Simulation summary

Crystal  Space group  System  Method  Result
Ni3Si  P63/mmc  -  hybrid DFT (HSE06)  mean density of states in a window of roughly ±0.2 eV centred on EF 0.327 states/eV per atom
Ru4CoNi5  P2/m  -  DFT (PBEsol)  mean density of states in a window of roughly ±0.4 eV centred on EF 1.381 states/eV per atom; spin polarisation near the Fermi level -29.57 %; G_VRH 121.2 GPa; Hill Young's modulus EH 314.7 GPa; largest normal-mode wavenumber at the simulation cell's Brillouin-zone center 282.2 cm⁻¹; largest atomic spin magnetic moment 1.806 μ_B
CsMgAgSe2  Cmme  -  DFT-LDA  calculated E_gap 2.02 eV
Sc2InN3  Immm  pressurized to 15 GPa  BEEF-vdW  volume 11.3 Å³/atom
Cd2OSe  Fdd2  -  hybrid DFT (HSE06)  calculated min. direct gap 0.834 eV
CsKPbF6  P3m1  (0001) biaxial strain, ε = -3%  DFT (r2SCAN)  unit-cell parameter a 6.073 angstrom; cell length c 4.992 angstrom; ρ_calc 5.136 g/cm^3; average nearest-neighbour interatomic distance 2.257 angstrom; minimum first-shell coordination distance d_min of F 2.071 angstrom; first-shell F bond distance (max.) 2.079 angstrom
LiGaSi2O6  C222  -  DFT (PBEsol)  hole effective mass mh* harmonically averaged over directions 2.514 mₑ
SrMgSe2  R3m  -  PET-MAD-S 1.6 (machine-learned potential)  G_VRH 30.34 GPa; Hill Young's modulus EH 76.12 GPa; elastic constant C11 90.78 GPa; elastic constant C12 37.85 GPa; elastic constant C13 20.81 GPa; elastic constant C33 126.0 GPa